Calculated properties

formula & case & method & remark & core-level C 1s binding-energy shift (relative to C bonded to 3 H and N in gaseous Hf(NMe2)4, a mean over 8 such atoms) [eV] \\
\hline
silanol-terminated SiO$_2$ (α-cristobalite, (101) face) with 4.9 single ≡Si–OH sites per nm² & C atom (in C6H19HfInN3O2; bonded to 3 H and N; 4.9 Å above the adsorbate-free surface's top heavy atom; one of 5 alike) of the adsorbed product of the step In-O-H* + Hf(NMe2)4 → In-O-Hf(NMe2)3* + HNMe2 (earlier: InMe3 binds at O-H and loses Me as CH4, then H2O replaces the grafted group's Me with OH, releasing CH4 (twice)), coverage = 0.61/nm2 & PBEsol ΔSCF on r2SCAN+rVV10 geometries & not checked against measurements; the product may have lower forms & 0.87 \\
a-HfO$_2$ (6.7 OH/nm²) & C atom (in C6H18HfN3; bonded to 3 H and N; one of 6 alike) of the adsorbed product of the step O-H* + Hf(NMe2)4 → O-Hf(NMe2)3* + HNMe2, coverage = 0.84/nm2 & HSE06 ΔSCF on r2SCAN+rVV10 geometries & not checked against measurements; one small patch, and a learned potential made the glass; the product may have lower forms & -0.70 \\